[r²SCAN] Ba1 O6 Te1 Zr1 (P-31c): volume per atom = 16.2 Å^3/atom
[r2SCAN+rVV10] strontium tin oxide Sr2SnO4 (Pbam): volume per atom = 14.7 Å^3/atom
[r²SCAN] potassium indium oxide K2In4O7 (P-31m): volume per atom = 15.3 Å^3/atom
[r2SCAN+rVV10] Sb3 Se2 Te2 (C2/m): volume per atom = 30.5 Å^3/atom